We ran revPBE on diamond cubic Si (No. 227) and found that its highest vibrational frequency at Γ including longitudinal-transverse optical splitting is 500 cm⁻¹. As measured, it has a zone-centre LO phonon of 15.53 THz (degenerate LO and TO at zone centre). When spinel ZnFe2O4 (Fd-3m) is calculated with HSE06+D3, the highest vibrational frequency at Γ including longitudinal-transverse optical splitting is 694 cm⁻¹. We ran r2SCAN, harmonic on beta-K2O4S and found that its highest vibrational frequency at Γ including longitudinal-transverse optical splitting is 1189 cm⁻¹. When β-Cs2O4S is calculated with r2SCAN+rVV10, the highest vibrational frequency at Γ including longitudinal-transverse optical splitting is 1153 cm⁻¹. We ran r2SCANh on zircon-type O4VY and found that its highest vibrational frequency at Γ including longitudinal-transverse optical splitting is 988 cm⁻¹. We ran AM05 on 312 MAX phase C2GeTi3 (remark: the same as without the splitting, since it is a metal in AM05) and found that its highest vibrational frequency at Γ including longitudinal-transverse optical splitting is 681 cm⁻¹. When SrBi2Nb2O9 (Cmc21) is calculated with HSE06, the highest vibrational frequency at Γ including longitudinal-transverse optical splitting is 904 cm⁻¹. When rock-salt BaSe (No. 225) is calculated with HSEsol, the highest vibrational frequency at Γ including longitudinal-transverse optical splitting is 175 cm⁻¹ and the LO(Γ) frequency is 175 cm⁻¹. In the lab, it shows a zone-centre LO phonon of 156 cm⁻¹. We ran BLYP on monoclinic F6K3Y and found that its highest vibrational frequency at Γ including longitudinal-transverse optical splitting is 440 cm⁻¹. We ran r2SCAN+U on spinel CdCr2O4 (remark: with HSE06's ε∞) and found that its highest vibrational frequency at Γ including longitudinal-transverse optical splitting is 692 cm⁻¹. We ran RPBE on galena (PbS) and found that its highest vibrational frequency at Γ including longitudinal-transverse optical splitting is 205 cm⁻¹ and its LO(Γ) frequency is 205 cm⁻¹. When PbS (Fm-3m) is measured, the zone-centre LO phonon is 223 cm⁻¹ (cubic). We ran GGA-PBEsol on zircon LuO4V and found that its highest vibrational frequency at Γ including longitudinal-transverse optical splitting is 955 cm⁻¹. When CuFeS2 (No. 122) is calculated with vdW-DF3-opt2 (remark: the same as without the splitting, since it is a metal in vdW-DF3-opt2), the highest vibrational frequency at Γ including longitudinal-transverse optical splitting is 374 cm⁻¹. We ran GGA-PBEsol on zinc-blende AlP (F-43m) and found that its highest vibrational frequency at Γ including longitudinal-transverse optical splitting is 488 cm⁻¹ and its LO(Γ) frequency is 488 cm⁻¹. As measured, it has a zone-centre LO phonon of 62.1 meV (zincblende). When CsCl-type CsI (No. 221) is calculated with HSEsol, the highest vibrational frequency at Γ including longitudinal-transverse optical splitting is 86.3 cm⁻¹ and the LO(Γ) frequency is 86.3 cm⁻¹. Measurements on it find a zone-centre LO phonon of 90 cm⁻¹ (CsCl type). When scheelite SrWO4 (I41/a) is calculated with HSE06, the highest vibrational frequency at Γ including longitudinal-transverse optical splitting is 955 cm⁻¹. When tetragonal BiOCl (P4/nmm) is calculated with r2SCAN+D3, the highest vibrational frequency at Γ including longitudinal-transverse optical splitting is 542 cm⁻¹. We ran r2SCAN+D4 on C (No. 227) and found that its highest vibrational frequency at Γ including longitudinal-transverse optical splitting is 1330 cm⁻¹. In the lab, C (Fd-3m) shows a zone-centre LO phonon of 1330 cm⁻¹ (diamond). When rock-salt CaS (Fm-3m) is calculated with r2SCAN0, the highest vibrational frequency at Γ including longitudinal-transverse optical splitting is 358 cm⁻¹ and the LO(Γ) frequency is 358 cm⁻¹. In the lab, it shows a zone-centre LO phonon of 342 cm⁻¹. We ran HSE06+D3 on kalininite (Cr2S4Zn) (remark: D3 may have made this false) and found that its highest vibrational frequency at Γ including longitudinal-transverse optical splitting is 413 cm⁻¹. We ran HSEsol on NaCl-type AgF and found that its highest vibrational frequency at Γ including longitudinal-transverse optical splitting is 305 cm⁻¹ and its LO(Γ) frequency is 305 cm⁻¹. In experiments on it, the zone-centre LO phonon is 9.6 THz, or 320 cm⁻¹ (NaCl structure). When spinel Cr2HgS4 is calculated with GGA-PBEsol (remark: the same as without the splitting, since it is a metal in PBEsol), the highest vibrational frequency at Γ including longitudinal-transverse optical splitting is 377 cm⁻¹. We ran BLYP on Cl4OW (No. 79) and found that its highest vibrational frequency at Γ including longitudinal-transverse optical splitting is 866 cm⁻¹. When trigonal F6Li2Zr is calculated with r2SCAN+D4, the highest vibrational frequency at Γ including longitudinal-transverse optical splitting is 638 cm⁻¹. When KNb3O8 (No. 63) is calculated with revPBE, the highest vibrational frequency at Γ including longitudinal-transverse optical splitting is 953 cm⁻¹. We ran PBE+D3 on zinc-blende BrCu and found that its highest vibrational frequency at Γ including longitudinal-transverse optical splitting is 163 cm⁻¹ and its LO(Γ) frequency is 163 cm⁻¹. In the lab, it shows a zone-centre LO phonon of 161 cm⁻¹ (zincblende). We ran PBE+D3 on ceria (CeO2) (Fm-3m) and found that its highest vibrational frequency at Γ including longitudinal-transverse optical splitting is 522 cm⁻¹ and its LO(Γ) frequency is 522 cm⁻¹. Measurements on CeO2 (Fm-3m) find a zone-centre LO phonon of 585 cm⁻¹ (fluorite). When KLuO8W2 (No. 15) is calculated with r²SCAN, the highest vibrational frequency at Γ including longitudinal-transverse optical splitting is 944 cm⁻¹. When YBCO (Ba2YCu3O7) is calculated with revPBE+D3 (remark: the same as without the splitting, since it is a metal in revPBE+D3), the highest vibrational frequency at Γ including longitudinal-transverse optical splitting is 584 cm⁻¹. When Cs2HfF6 (P-3m1) is calculated with r2SCAN, harmonic, the highest vibrational frequency at Γ including longitudinal-transverse optical splitting is 581 cm⁻¹. We ran r²SCAN on tetragonal Na3S4Sb (No. 114) and found that its highest vibrational frequency at Γ including longitudinal-transverse optical splitting is 402 cm⁻¹. We ran BLYP on rock-salt MgS (No. 225) and found that its highest vibrational frequency at Γ including longitudinal-transverse optical splitting is 377 cm⁻¹ and its LO(Γ) frequency is 377 cm⁻¹. When MgS (Fm-3m) is measured, the zone-centre LO phonon is 430 cm⁻¹ (NaCl type).